silica (SiO₂) [Pna2₁, no. 33], neutral Cu in an interstitial position, 24-atom cell, Si-rich | DFT-PBE | ΔE_f: 3.96 eV